Simulation summary

At the transition-state theory with Eckart tunneling on PBE0-D3(BJ)//ωB97X-D3(BJ) level, the gas-phase silylation RhCl(PF3)2 + SiH2Cl2 → Rh(SiHCl2)(PF3)2 + HCl (remark: not checked against measurements; overstated, as the saddle lies below the reactants) shows a log10 of the rate constant in cm³ molecule⁻¹ s⁻¹ (100 °C, high-pressure limit) of -12.7.
According to rev-vdW-DF2, the cleavage of N2O* into NO* and N* on the (0001) face of ruthenium predosed with 1.9 chd per square nanometre (1.59 nm² cell, chd: 1,3-cyclohexadiene) (remark: this method missed its lab check on clean surfaces' barriers; the clean surface's value is doubtful; the clean surface's cell may differ in width) has an energy of the transition state less that on the clean surface, both relative to the gas of -0.22 eV.
According to r²SCAN, dissolved La in Mo1 Si2 (I4/mmm) (rich limits set by the pure elements or spontaneous vacancies, ignoring other compounds) (remark: this method missed its lab check; may not be converged with the cell's size; this route is in doubt) has an equilibrium activation energy of diffusion by Si vacancies, from its most stable site (Mo-rich) of 1.20 eV and an equilibrium activation energy of diffusion by Si vacancies, from its most stable site (Si-rich) of 1.90 eV.
According to RPBE on r2SCAN geometries, vacancy-mediated palladium diffusion in Si1 Ti1 (Pnma) (on Ti's site, paired with a vacancy of Ti, axes b < c < a) (remark: not checked against measurements; activation energies built on it missed their lab check) has a migration barrier (along [010]) of 3.04 eV, a upper bound on the migration barrier (in all three dimensions) of 3.44 eV and a top of the highest hop in which the guest moves (above the lowest guest-vacancy pair) of 1.22 eV.
According to binary-encounter-Bethe (BEB) theory on G0W0 levels//ωB97X-D3(BJ), gaseous SiCl4(PMe3) (name: tetrachloro(trimethylphosphine)silicon) (remark: not checked against measurements) has a total electron-impact ionization cross section at 70 eV of 30.2 Å², a total electron-impact ionization cross section at 100 eV of 28.7 Å², a total electron-impact ionization cross section at 200 eV of 22.0 Å², a total electron-impact ionization cross section at 500 eV of 12.5 Å² and a total electron-impact ionization cross section at 1000 eV of 7.47 Å².
According to PBEsol on r2SCAN geometries, dissolved Nb in Al1 Mo3 (Pm-3n) (rich limits set by the pure elements or spontaneous vacancies, ignoring other compounds) (remark: the same calculation in r2SCAN missed its lab check; this route is in doubt) has an equilibrium activation energy of diffusion by Mo vacancies, from its most stable site (Mo-rich) of 6.79 eV and an equilibrium activation energy of diffusion by Mo vacancies, from its most stable site (Al-rich) of 6.48 eV.
At the HSE06 on r2SCAN geometries level, a Ga atom (bonded to 4 O; 3.90 Å from the defect) at interstitial H (charge +1; as a hydroxyl; nearest metals Ga at 2.4 Å, In at 2.6 Å, Ga at 3.1 Å, Ga at 3.2 Å and In at 3.2 Å) in indium gallium oxide (amorphous, 1 In per 2 Ga) (remark: such values missed their lab check; a learned potential made the glass; includes a lasting rearrangement of the glass) shows a quadrupole coupling C_Q of ⁷¹Ga of -17.5 MHz.
According to r2SCAN molecular dynamics, one impact of a neutral 35 eV Ar atom on pristine MgO(100) (incident along the normal, aimed at a point 0.1 Å from the highest Mg atom, on a line that passes 0.10 Å from Mg at the top and 0.09 Å from O 2.1 Å below the top, slab at 0 K, depths below the host's highest atom, negative above it) (remark: one trajectory, not a mean) has a depth of the projectile (at 1 fs) of -4.02 Å, a depth of the projectile (at 6 fs) of -3.37 Å, a depth of the projectile (at 11 fs) of -2.72 Å, a depth of the projectile (at 16 fs) of -2.07 Å, a depth of the projectile (at 21.3 fs) of -1.43 Å and a depth of the projectile (at 23.7 fs) of -1.20 Å.
According to harmonic transition-state theory on RPBE//rev-vdW-DF2, the elementary step CH3CH2CH2C* → CH3CH2CHC* + H* at the Co/Si-terminated (110) surface of CoSi2 has a log10 of the forward rate constant in s⁻¹ (200 °C) of 2.9, a log10 of the forward rate constant in s⁻¹ (300 °C) of 4.6, a log10 of the forward rate constant in s⁻¹ (400 °C) of 5.8 and a log10 of the backward rate constant in s⁻¹ (300 °C, per site at unit coverages) of 6.5.
According to DD-PBE0 on HSE06 geometries, an oxygen-site vacancy paired with titanium incorporated on the hafnium sublattice in Hf1 O2 (Pca2_1) (charge -1, spin 1/2, on the O site with 4 Hf at a mean 2.18 Å, about C1 symmetry, nucleus: O with 1 Ti at 2.09 Å and 3 Hf at 2.15 to 2.27 Å, 2.09 Å from the atom with the most spin) (remark: the electron may be partly the host's own) has an isotropic ¹⁷O hyperfine coupling a of 2.82 MHz, an axial ¹⁷O hyperfine coupling b (A∥ = a + 2b) of -1.63 MHz and a net spin on the atom (in its Voronoi cell) of 0.012 electrons.
At the HSE06 (partly with r2SCAN force constants) + T-matrix level, phosphorus incorporated on the oxygen sublattice in corundum (Al2O3) (charge -1) (remark: not checked against measurements; the defect's scattering is probably a little low; a charged defect's resonance can depend on the cell's size) shows a lowest resonant phonon-scattering frequency (sharp or broad, from the scattering phase shifts) of 4.8 THz.
At the r2SCAN+rVV10//rev-vdW-DF2 level, the step in which adsorbed cyclo[CCCHCHCHCH] gives up H to the Si/Ti-terminated TiSi2(131) surface of the C54 phase (axes a < b < c), leaving cyclo[CCCCHCHCH]* (remark: the same calculation in rev-vdW-DF2 missed its lab check) shows an activation barrier from the adsorbed reactant of 1.37 eV.
At the r2SCAN ΔSCF on r2SCAN+rVV10 geometries level, a Mo atom (in Cl3MoO; bonded to O and 3 Cl, and to 3 Rh of the surface) of the adsorbed product of the step MoOCl4 → MoOCl3* + Cl* on adsorbate-free Rh(111) (coverage 1.01 per nm²) (remark: its lab check passed, but had no case like this; its calibration, in a metal, may not carry over; the product may have lower forms; less sure for a transition metal in a compound) shows a core-level Mo 3d5/2 binding energy (from the Fermi level, calibrated to one measured line) of 229.31 eV.
At the CCSD(T)//ωB97X-D3(BJ) level, the gas-phase protolysis SiH2(N(CH3)2)(OCH3) + CH3OH → SiH(N(CH3)2)(OCH3)2 + H2 (remark: the same calculation in ωB97M-V missed its lab check on activation energies) shows an activation enthalpy at 298 K (from separated reactants, singlet path) of 105.9 kJ/mol.
According to r2SCAN+rVV10, ferroelectric orthorhombic (Pca2_1) HfO2(111) sandwiched between short-circuited Cr(111) electrodes (6 cation planes thick, bcc Cr strained to fit the film, abrupt single-domain model, polarization counted from cubic fluorite) (remark: this method missed its lab check; the electrode is strained by up to 5.6%; sensitive to spin; includes any change in the interface's bonding) has a change in the electron barrier on polarization switching (pointing away from the electrode minus toward it) of -0.46 eV and an effective screening length of -0.052 Å.
According to LAK on r2SCAN geometries, an O atom (bonded to 4 In; 3.54 Å from the defect) at interstitial H (charge +1; as a hydroxyl; nearest metals In at 2.5 Å, In at 2.6 Å, In at 2.7 Å, In at 2.8 Å and In at 3.0 Å) in In2O3 (amorphous) (remark: such values missed their lab check; a learned potential made the glass) has a quadrupole coupling C_Q of ¹⁷O of -1.60 MHz.
At the r2SCAN+rVV10 level, the etch step CH3Cl(g) → CH3 (on 1 P) + Cl (on 1 In) (CH3Cl breaking its C-Cl bond) on bare InP(110) surface (1.47 nm² cell) (remark: not checked against measurements) shows an activation barrier (from the adsorbed state) of 0.54 eV, a transition-state energy (relative to the separated reactants) of -0.05 eV and a reverse barrier of 1.78 eV.
At the PBEsol on r2SCAN geometries level, vacancy-mediated yttrium diffusion in Al1 Ni1 (Pm-3m) (on Al's site, paired with a vacancy of Al) (remark: not checked against measurements; activation energies built on it missed their lab check) shows a migration barrier (in all three dimensions) of 2.41 eV and a top of the highest hop in which the guest moves (above the lowest guest-vacancy pair) of 2.41 eV.
At the rev-vdW-DF2 on r2SCAN+rVV10 geometries level, the reaction Ga-O + HF → Ga-F + H-O of one molecule with one Ga-O bond in amorphous phase of Ga2O3 (lowest found in a search over such bonds) (remark: the same calculation in r2SCAN+rVV10 missed its lab check on reaction energies; a learned potential made the glass; the search is unsure in glasses with a metal; the attacked bond doesn't fully break) shows a reaction energy (from the free gas and the empty glass, negative if favourable) of -1.54 eV.
According to r²SCAN, a hydrogen interstitial paired with a hydrogen interstitial in cubic Y2O3 (Ia-3) (charge 0, C1 symmetry, local vibrational mode: the 2nd highest of 6) (remark: the structure may be metastable in r2SCAN) has a harmonic wavenumber of 1233 cm-1 and a harmonic wavenumber (D in place of H at both of the defect's H) of 881 cm-1.
At the RPBE//rev-vdW-DF2 level, the reaction Ti(CH3)Cl3* → Ti(CH2)Cl3* + H* on Al-terminated γ-TiAl(110) precovered with 3.7 CH3CH(CH2)CH3 per nm² (1.37 nm² cell) (remark: the layer rearranges into a higher form than its reference, and a lower one may exist; the barrier may be too high, as the path starts above the reactants' lowest state; the surface itself rearranges; may include a further rebuilding of the surface; the reactant is unbound in this method, so this means little) shows an activation barrier from the adsorbed reactant of 0.50 eV.
According to r2SCAN+rVV10, the reaction O-Mg(EtCp)* + O3 → O-Mg(EtCpO3)* (oxidant's insertion; following O-H* + Mg(EtCp)2 → O-Mg(EtCp)* + EtCpH; the grafted Mg is bonded to one O and one OH of the surface) on OH-terminated α-cristobalite SiO2(101), 4.9 single SiOH/nm² (1.63 nm² cell) (remark: not checked against measurements) has an adsorption energy before reaction (negative if bound) of -0.57 eV, a reaction energy (from the separated reactants to the product) of -1.22 eV and a reaction energy (from the separated reactants to the product, at the best site found) of -1.31 eV.
According to RPBE on r2SCAN geometries, vacancy-mediated iron diffusion in Si3 Ti5 (P6_3/mcm) (on Ti's site, paired with a vacancy of Ti) has a magnetic moment of Fe (at the transition state) of 1.60 μB.
At the harmonic transition-state theory on rev-vdW-DF2 level, the reaction HfCp2Cl2* + H* → HfCp2Cl* + HCl* on Si-terminated HfSi(210) (axes b < c < a) (remark: this method missed its lab check on barriers; freeing the products takes more than this barrier; no saddle, and the path may rise further; a reactant or product has no intact minimum) shows a log10 of the forward rate constant in s⁻¹ (200 °C, per site at unit coverages) of -3.2, a log10 of the forward rate constant in s⁻¹ (300 °C, per site at unit coverages) of -0.3 and a log10 of the forward rate constant in s⁻¹ (400 °C, per site at unit coverages) of 1.8.